First-principles data

Crystal, Space group, Case, Method, Remark, Formation energy per atom [eV/atom]
C12H14N4O6Hg, "P-1, no. 2", -, PBEsol+D3, doubtful: it includes the strain energy of another functional's geometry, -0.45
IrAgCu2Al4, "P3m1, no. 156", -, HSE06, doubtful: it includes the strain energy of another functional's geometry, -0.43
ScHfP2, "P4/mmm, no. 123", -, PET-OMAD-S (machine-learned potential), -, -1.48
Ti3Au3Zn3Al2Ga, "P-1, no. 2", "ordered, space group P-1, 44% unlike pairs", PET-OMAD-S (machine-learned potential), -, -0.40
BaAgCuAs2, "P4/nmm, no. 129", -, GGA-PBEsol, -, -0.56
FeCoPt5, "R3m, no. 160", -, PET-OMat-S (machine-learned potential), -, -0.11
PbGe2SSe2, Imm2, -, HSE06, doubtful: it includes the strain energy of another functional's geometry, -0.26
ScRhGaAl4, P4/mmm, -, HSE06, -, -0.75
Cu2Ga2S3Te, "C2, no. 5", -, PBEsol+D3(BJ), -, -0.52
VRuCoIn, "P4mm, no. 99", -, PET-OMat-S (machine-learned potential), -, -0.11
Pd9InPb2, P-3m1, -, PET-OMat-S (machine-learned potential), -, -0.34
Mn2Au3, "I4/mmm, no. 139", -, vdW-DF-cx, doubtful: it includes the strain energy of another functional's geometry, 0.01
Cu3FeSe2S2, "Cmm2, no. 35", -, PET-OMat-S (machine-learned potential), -, -0.24
Fe5Co3B8, "Cm, no. 8", -, OFR2, doubtful: it includes the strain energy of another functional's geometry, -0.35
AgMnS2, "P6_3/mmc, no. 194", -, r²SCAN, doubtful: it relaxed to a cell whose proportions differ from the given one's by over 8%, -0.61
Ni2CuSn, "Fm-3m, no. 225", -, LDA, doubtful: it includes the strain energy of another functional's geometry, -0.06